{"formula": "W single atom + V_Se(top) + V_Se(bottom), nearest pair, in free-standing 1T-PtSe2 monolayer", "case": "at the site of strongest binding", "xc": "r²SCAN+rVV10", "remark": "a lower state that displaces an atom of the sheet isn't counted", "absolute out-of-plane displacement from the sheet mid-plane [Å]": 0.46, "W Bader charge [e]": 1.36, "Hirshfeld atomic spin moment, W [μ_B]": 0.59, "M_tot [μ_B]": 0.0, "shortest W–Pt interatomic distance [Å]": 2.38, "shortest W–Se interatomic distance [Å]": 2.42}
{"formula": "SiO2 on InGaZnO4 (both amorphous, model 2)", "case": "Zn atom (bonded to 4 O at 1.89 to 2.08 Å and 1 F at 2.18 Å; bonded to the added F; 6.6 Å into the amorphous InGaZnO4 from the interface) at Sn on Ga's site with added F (charge 0; 5.0 Å into the amorphous InGaZnO4 from the interface) in a stack", "xc": "HSE06 ΔSCF", "remark": "atoms' shifts narrowly missed their lab check; one small model of the interface", "Zn 2p binding energy shift relative to the average inside the defect-free amorphous InGaZnO4 [eV]": -0.22}
{"formula": "Ru(PF3)2 on Ru/Si-terminated RuSi(110) (CsCl type) with 6.2 P/nm² precoverage", "case": "surface cell area 0.97 nm²", "xc": "r²SCAN+rVV10//rev-vdW-DF2", "remark": "the same calculation in rev-vdW-DF2 missed its lab check on clean surfaces; the surface itself rearranges; the layer rearranges into a higher form than its reference, and a lower one may exist", "formation energy taking Ru(s), HF(g), PH3(g) and H2(g) as the reference states [eV]": -5.27, "change in adsorption energy relative to the clean surface (positive = weaker binding) [eV]": -0.08}
{"formula": "the aqueous cleavage of the Si-C bond of Si(OH)F2-CH3 (a cluster model of a low-k organosilicate) by HF with H3O⁺", "case": "3 further explicit waters, etchant at 1 mol/L, its parts already together, associative path", "xc": "DLPNO-CCSD(T)/CBS//B3LYP-D4 plus ωB97M-V/SMD solvation", "remark": "this method missed its lab check", "Gibbs free energy barrier at 25 °C (largest rise from the reactants or any preceding minimum) [kJ mol⁻¹]": 155.0, "per-bond log10 TST rate (rate in s⁻¹) for 1 M preassociated etchant at T = 25 °C": -14.4}
{"formula": "otherwise hydrogen-covered silicon (110) face", "case": "band of the Si-H stretch of SiH3 bonded to Si (the higher in wavenumber of 2 such; one mode per cell) at the reacting site after the step SiH3CH3(g) → SiH3* + CH3* (at two bonded surface atoms (bare Si and bare Si)), cell area 1.3 nm²", "xc": "rev-vdW-DF2", "remark": "not checked against measurements; the product may have lower forms", "out-of-plane IR intensity per cell [km/mol]": 1.0}
{"formula": "magnesium monoxide (MgO)", "case": "V_Mg–Sc_Mg complex, charge +2, spin 3/2, about C2v symmetry, nucleus: O with 6 Mg at 2.08 to 2.13 Å, 2.95 Å from the atom with the most spin, mean of 4 alike", "xc": "PBEsol on HSE06 geometries", "isotropic part of the ¹⁷O hyperfine tensor [MHz]": -0.18, "electron–nuclear dipolar coupling constant T for ¹⁷O (A∥ = A_iso + 2T) [MHz]": -1.59, "electric quadrupole interaction constant eQV_zz/h of O-17 [MHz]": -0.46, "Voronoi spin population of the atom [electrons]": 0.034}
{"formula": "amorphous HfO2 with 2 F substituted for each O at 7.5 per nm², from the bare surface", "case": "recoil ejection of HfF from the surface, outward normal recoil of the entire HfF group, E = 15.19 eV (1 Hf-O + 5 Hf-F bonds to the substrate, Hf depth 2.21 Å from the topmost atom), 1.19 nm² lateral cell, 0 K, 1 trajectory, ejected fragment = kicked atoms + ligands carried along − any that split off", "xc": "r²SCAN molecular dynamics", "remark": "may be off, as the trajectory didn't conserve energy well; a learned potential made the glass", "kinetic energy of the departing fragment along the surface normal at t = 14.75 fs [eV]": 13.52, "kinetic energy of the departing fragment along the surface normal at t = 27.58 fs [eV]": 10.97, "kinetic energy of the departing fragment along the surface normal at t = 46.87 fs [eV]": 7.26, "kinetic energy of the departing fragment along the surface normal at t = 65.16 fs [eV]": 5.50, "kinetic energy of the departing fragment along the surface normal at t = 87.57 fs [eV]": 3.92, "kinetic energy of the departing fragment along the surface normal at t = 116.18 fs [eV]": 3.15}
{"formula": "Co", "sg": "Fm-3m", "case": "N-O pair (interstitial N and interstitial O), 108-site supercell", "xc": "DFT (r2SCAN)", "N–O separation in the most stable configuration found [Å]": 2.54}
{"formula": "Si2H6* → SiH3SiH2* + H* on the Si-terminated tetragonal WSi2(112) surface with 4.8 CH3/nm² preadsorbed", "case": "surface cell area 1.24 nm²", "xc": "r²SCAN+rVV10//rev-vdW-DF2", "remark": "the same calculation in rev-vdW-DF2 missed its lab check on clean surfaces' barriers", "Ea from the adsorbed reactant [eV]": 0.72, "transition-state level on the energy profile, with the gas-phase reactant as zero [eV]": 0.46, "ΔETS relative to the clean surface (gas-phase reference for both) [eV]": 0.54}
{"formula": "ligand redistribution WHF5(g) + BH3(g) → WH2F4(g) + BH2F(g)", "xc": "CCSD(T)//ωB97X-D3(BJ)", "remark": "not checked against measurements", "reaction enthalpy ΔHr (298 K) [kJ mol⁻¹]": -63.5}
{"formula": "bare r-TiO2(110) (rutile phase)", "case": "surface O atom (bonded to 2 Ti, and to Al of the adsorbate; level with the adsorbate-free surface's top heavy atom; one of 2 alike) beside the adsorbed product of the step AlMe3 → AlMe2* + Me*, θ = 0.87 nm⁻²", "xc": "PBEsol ΔSCF on r²SCAN+rVV10 geometries", "remark": "its lab check passed, but had no case like this; the product may have lower forms", "O 1s binding energy (referenced to the vacuum level of the adsorbate-free surface, calibrated to one measured line) [eV]": 535.92, "O 1s binding energy shift relative to the substrate peak [eV]": -0.19}
{"formula": "zirconium disilicide (ZrSi2)", "sg": "Cmcm", "case": "Mn_Zr center", "xc": "RPBE on r²SCAN geometries", "remark": "not checked against measurements", "solution energy of Mn relative to bulk Mn and bulk Zr [eV]": 2.62}
{"formula": "reaction Al(CH3CH(CH2)CH3)3Cl* + NiCl* → Al(CH3CH(CH2)CH3)2Cl* + Ni(CH3CH(CH2)CH3)Cl* on Al-terminated NiAl(100)", "xc": "optB88-vdW//rev-vdW-DF2", "remark": "this method puts whole depositions too far uphill", "reaction energy for separately adsorbed reactants and products [eV]": -0.80}
{"formula": "isolated Co adatom on Au(111) under 1.5% biaxial tensile strain", "xc": "transition-state theory on r²SCAN+rVV10", "remark": "not checked against measurements", "per-path rate constant for hopping in the lowest-barrier direction at 25 °C [s⁻¹]": 5.7e+10, "per-path rate constant for hopping in the lowest-barrier direction at 100 °C [s⁻¹]": 1.3e+11}
{"formula": "a single N adatom on bare NiSi(010), in the setting Pnma, whose b is the shortest axis", "xc": "transition-state theory on r²SCAN+rVV10", "remark": "this method missed its lab check on barriers; a lower route may have been missed; probably depends on the cell's size; the thin slab distorts; the surface is metastable, as it has a lower form", "rate constant k_hop(25 °C) per path, second easiest direction [s⁻¹]": 1.2e-26, "rate constant k_hop(100 °C) per path, second easiest direction [s⁻¹]": 8.1e-19, "rate constant k_hop(250 °C) per path, second easiest direction [s⁻¹]": 7.2e-10, "rate constant k_hop(400 °C) per path, second easiest direction [s⁻¹]": 6.7e-05}
{"formula": "reaction Ru(cymene)(tmm)* → Ru(cyclo[C(C(CH3)2)CHCHC(CH3)CHCH])(tmm)* + H* on Ru(0001) precovered with 10.1 H per nm²", "case": "1.59 nm² cell, cymene: p-cymene, tmm: trimethylenemethane", "xc": "harmonic transition-state theory on r²SCAN+rVV10//rev-vdW-DF2", "remark": "the same calculation in rev-vdW-DF2 missed its lab check on clean surfaces' barriers; the search may have missed a lower arrangement of the layer; may be too fast, as any rise to the separated fragments isn't counted", "base-10 logarithm of the forward reaction rate constant in s⁻¹ at 200 °C": 12.1, "base-10 logarithm of the forward reaction rate constant in s⁻¹ at 300 °C": 12.2, "base-10 logarithm of the forward reaction rate constant in s⁻¹ at 400 °C": 12.3}
{"formula": "amorphous SiO2 with 4.1 × 10¹⁴ OH groups/cm²", "case": "reaction O-H* + O-B(OEt)2* → (O)2B(OEt)* + EtOH (later ligand exchange; following O-H* + B(OEt)3 → O-B(OEt)2* + EtOH; the grafted B is bonded to one O of the surface), 1.45 nm² supercell", "xc": "RPBE//r²SCAN+rVV10", "remark": "not checked against measurements; one patch of a glass that a learned potential made", "reaction energy ΔE with the products at infinite separation [eV]": 0.25, "reaction energy with the products still adsorbed [eV]": 0.67, "desorption energy of the gas-phase product [eV]": -0.43}
{"formula": "bilayer of WSiGeN4 (N-Ge-N-W-N-Si-N from the bottom) on WSi2N4 in AbBcBbA CbBaBbC stacking", "case": "anion positions in capital letters, lowest plane first, strained to remove the lattice mismatch", "xc": "optB86b-vdW", "remark": "not checked against measurements", "VBM relative to the vacuum level above [eV]": -4.708, "conduction band minimum relative to the top vacuum level [eV]": -3.363}
{"formula": "ZrB2", "sg": "P6/mmm", "case": "Re migration by the vacancy mechanism, on Zr's site, paired with a vacancy of Zr, rich limits set by the pure elements or spontaneous vacancies, ignoring other compounds", "xc": "RPBE on r²SCAN geometries", "remark": "the same calculation in r2SCAN missed its lab check; may not be converged with the cell's size; diffusion in real samples may be far faster", "Zr-rich activation energy for diffusion via equilibrium vacancies [eV]": 9.87, "B-rich activation energy for diffusion via equilibrium vacancies [eV]": 6.88}
{"formula": "SrO-terminated tetragonal SrTiO3(001), hydroxylated with 3.3 two-Sr-bridging OH and 3.3 lattice OH per nm², with CO adsorbed", "case": "not dissociated, surface concentration 0.83E14 cm-2", "xc": "RPBE-D3//r²SCAN+rVV10", "remark": "not checked against measurements; the real surface's reconstruction is left out; the surface is metastable, as it has a lower form; a bond of the surface opens", "E_slab+ads − E_slab − E_ads,free [eV]": 0.08}
{"formula": "a-InGaZnO (In:Ga:Zn = 3:2:1)", "case": "O atom (of a hydroxyl; neighbours Ga at 1.92 Å (which has 4 O), In at 2.17 Å (6 O), In at 2.46 Å (6 O); H at 0.998 Å; 1.0 Å from the defect) at interstitial H (charge +1; as a hydroxyl; nearest metals Ga at 2.5 Å, In at 2.6 Å, Ga at 2.6 Å, In at 2.7 Å and In at 2.8 Å)", "xc": "DFT (r2SCAN)", "remark": "not checked against measurements; a learned potential made the glass; without the cell's charged background, about 0.2 eV higher per unit of positive charge; with the core hole its sign may differ", "O 1s binding energy shift in the initial-state approximation, relative to the O mean in the pristine film [eV]": 0.82, "defect-induced initial-state shift in the O 1s binding energy of the same atom [eV]": 1.45}
{"formula": "aluminium nitride (AlN)", "case": "Sn_Al center, charge 0, spin 1/2, about Cs symmetry, nucleus: Al with 4 N at 1.88 to 1.89 Å, 3.06 Å from the atom with the most spin, mean of 2 alike", "xc": "hybrid DFT (HSE06)", "remark": "this charge is never the stable one; the isotropic part lacks core polarization", "isotropic component of the aluminum-27 hyperfine interaction [MHz]": -8.03, "axial part b of the aluminum-27 hyperfine interaction (A∥ = A_iso + 2b) [MHz]": 0.27}
{"formula": "single F atom inserted into amorphous Ru72B28", "case": "mean across simulation boxes, uncorrected for zero-point motion", "xc": "DFT (r2SCAN)", "remark": "not checked against measurements; for H in metallic glasses such barriers are mostly above the measured ones; a learned potential made the glass", "energy barrier to permeation per permeating atom measured from gas-phase F2 [eV]": 1.45}
{"formula": "polar orthorhombic Hf0.5Zr0.5O2(111) thin film (space group Pca2_1) with platinum (111) top and bottom electrodes shorted together", "case": "6 cation planes thick, ordered alloy, fcc Pt strained to fit the film, abrupt single-domain model, polarization counted from cubic fluorite, with 1/2 N added for each outermost cation at its top interface", "xc": "PBEsol on r²SCAN+rVV10 geometries", "remark": "not checked against measurements; an electrode reconstructed", "ΦBn(P↑) − ΦBn(P↓), averaged over both interfaces [eV]": -0.35, "ΔE (Pup state minus P_down state) [J/m^2]": -0.02}
{"formula": "single interstitial Na atom in a-HfAl2O5", "case": "EF at midgap", "xc": "r²SCAN+rVV10 on r²SCAN geometries", "remark": "not checked against measurements; a learned potential made the glass", "energetically favored charge state [e]": 1}
{"formula": "breaking of the Si-N bond by HF2⁻(aq) in SiN_x modeled as the cluster Si(NH2)3-NH2", "case": "no added explicit waters, c(etchant) = 1 mol dm⁻³, via an associative pathway", "xc": "r²SCAN-D4/SMD//B3LYP-D4", "remark": "this method missed its lab check; with so few waters the separated reactants lie too high, so the etchant seems too reactive", "free energy of the pre-reaction complex with respect to the isolated reactants at 25 °C [kJ mol⁻¹]": 17.1, "ΔG‡(TS1) vs. separated reactants (Si–F formation, 25 °C) [kJ mol⁻¹]": 66.6, "Gibbs free energy of the first intermediate (adduct) relative to the separated reactants at 25 °C [kJ mol⁻¹]": 0.9, "free energy of intermediate 2 (an adduct) with respect to the isolated reactants at 25 °C [kJ mol⁻¹]": 1.6, "ΔG of TS2 vs. separated reactants (Si–N cleavage, 25 °C) [kJ mol⁻¹]": 25.9, "ΔG of the product complex vs. separated reactants (25 °C) [kJ mol⁻¹]": -42.4}
{"formula": "a bilayer of HfSSe (S-Hf-Se from the bottom) in AbC AcB stacking", "case": "sites lettered from the bottom, anions in capitals", "xc": "r²SCAN+rVV10", "remark": "not checked against measurements", "out-of-plane potential difference (top minus bottom, in vacuum) [mV]": -52.7, "electron transfer from the bottom layer to the top layer [×10¹² cm⁻²]": -1.01}
{"formula": "carborundum (SiC)", "sg": "F-43m", "case": "(100) equi-biaxial tensile straining with free Poisson relaxation perpendicular to the plane", "xc": "DFT (PBEsol)", "mean in-plane true stress σ∥ (biaxial ε = 12%) [GPa]": 35.7, "mean in-plane true stress σ∥ (biaxial ε = 14%) [GPa]": 39.5, "mean in-plane true stress σ∥ (biaxial ε = 16%) [GPa]": 42.7, "mean in-plane true stress σ∥ (biaxial ε = 18%) [GPa]": 45.2, "mean in-plane true stress σ∥ (biaxial ε = 20%) [GPa]": 47.0, "mean in-plane true stress σ∥ (biaxial ε = 22%) [GPa]": 48.5}
{"formula": "a-InGaZnO (In:Ga:Zn = 3:1:1)", "case": "Zn atom (with a share of the trapped electrons; neighbours O at 1.96 and 2.06 Å; nearest metal Zn at 2.51 Å; 1.87 Å from the defect) at an O vacancy with one H 2.1 Å away (charge -1; as H on metal; the missing O was bonded to 1 In and 3 Zn; the metals nearest to the vacant site are Zn at 1.6 Å, Zn at 1.9 Å, In at 2.0 Å, Zn at 2.7 Å and Zn at 3.3 Å)", "xc": "r²SCAN ΔSCF", "remark": "not checked against measurements; a learned potential made the glass; it may ionize in a larger cell; metals trap two of the electrons, and in HSE06 such forms are almost never as stable as charge +1; without the cell's charged background, about 0.2 eV higher per unit of positive charge", "ΔBE(Zn 2p) relative to the Zn mean in the defect-free film [eV]": 0.27}
{"formula": "dissociation of adsorbed SiH4 into adsorbed SiH3 and adsorbed H on the Si-terminated (011) surface of PtSi (b < a < c setting) precovered with 10.1 F per nm²", "case": "surface cell area 1.58 nm²", "xc": "optB88-vdW//rev-vdW-DF2", "remark": "the same calculation in rev-vdW-DF2 missed its lab check on clean surfaces' barriers; the layer has a lower arrangement that the search missed; the surface itself rearranges; counts from the reactant's rearranged layer; the top may be too high, as its layer is in a higher form than the reactant's; may include a further rebuilding of the surface; the barrier may be too low, as DFT didn't follow the whole path; it binds differently on the clean surface", "ΔETS relative to the clean surface (gas-phase reference for both) [eV]": 0.59}
{"formula": "ordered Hf0.5Zr0.5O2", "sg": "P21", "case": "Bi_Hf center, alloy with ordered site occupancies", "xc": "hybrid DFT (HSE06)", "remark": "this method missed its lab check", "highest stable charge state [e]": 1, "lowest stable charge state [e]": -1}
{"formula": "single W adatom on the Cu(111) surface alloy with 25 at.% Pd in the outermost layer", "xc": "r²SCAN+rVV10", "remark": "not checked against measurements; the added element's arrangement is assumed", "minimum activation energy for surface diffusion by hopping [eV]": 0.143}